DFT results

Within transition-state theory on HSE06-D3(BJ)//r2SCAN+rVV10 (no better than guessing on published processes), the initial uptake of bis(acetylacetonato)dicarbonylruthenium with no inhibitor on amorphous WO3 surface (4.1 OH nm⁻²) representing the native oxide on W compared with the amorphous SiO2 surface (4.1 OH nm⁻²) (p_precursor = 10 Pa) (remark: r2SCAN+rVV10 missed its lab check on sticking probabilities; first steps on ideal surfaces, not a film's selectivity; one patch of a glass that a learned potential made; the slab has a lower form; this approach missed its lab check on selectivity; uptake on SiO2 is rough; uptake on oxidised W may be too high) is found to have a log10 of the uptake rate ratio, surface-oxidized W versus SiO2, 250 °C of 8.6 and a log10 of the uptake rate ratio, surface-oxidized W versus SiO2, 350 °C of 6.5.